Computed values

Q: What does HSEsol give for a (11-20) film of CuO2Sc (about 10 Å thick, with Y for the outermost Sc)?
A: The VBM depth below vacuum is 3.99 eV.

Q: What does HISS+SOC give for the (110) surface of Ba2SeTe (P4/mmm) (13.5 Å film)?
A: The VBM depth below vacuum is 4.86 eV.

Task: estimate the DFT-HSE06 result for the BeCl3Rb(010) surface (Cmc21, #36) (20.6 Å film).
Answer: VBM depth below vacuum 7.65 eV

Task: estimate the rVV10 result for a sheet of HfSe6Sn2 (R-3, #148) (2 layers).
Answer: VBM depth below vacuum 6.17 eV

Task: estimate the r²SCAN+D3(BJ)-ATM result for the AlN2Y(010) surface (Pna21, #33) (7.0 Å film).
Answer: VBM depth below vacuum 4.07 eV

Q: What does DFT-r2SCAN give for the AlInO3(100) surface (Pnma, #62) (7.9 Å film)?
A: The VBM depth below vacuum is 6.94 eV.

Task: estimate the DFT-PBEsol result for the Cd2HgS2Se(010) surface (Imm2, #44) (8.4 Å film).
Answer: VBM depth below vacuum 5.61 eV

Q: What does DFT-HSE06 give for the Ba3N2OZn(110) surface (P4/mmm, #123) (5.7 Å film)?
A: The VBM depth below vacuum is 2.56 eV.